First-principles data

Formula & Symmetry & Case & Method & Remark & Result \\
\hline
indium(III) phosphide & - & Cd$_{\mathrm{In}}$–C$_{\mathrm{P}}$ & DFT-HSE06 & C_P–Cd_In(+2) can rearrange into a lower defect; the host may rearrange around C_P–Cd_In(+2); C_P–Cd_In can rearrange into a lower defect & metastable transition level ε(2+/+) measured from the VBM 0.27 eV; metastable transition level ε(2+/+) measured down from the CBM 1.08 eV \\
HZO & Pc & Mg$_{\mathrm{Hf}}$–Ga$_{\mathrm{Hf}}$, an ordered alloy & DFT-HSE06 & the host may rearrange around Ga_Hf–Mg_Hf(+2); the host may rearrange around Ga_Hf(+1); the host may rearrange around Mg_Hf(+1); a lower state of Mg_Hf(+1) may be missing & pairing energy (energy cost of separating the pair) for Fermi level at the host's own trapped hole's level 0.91 eV \\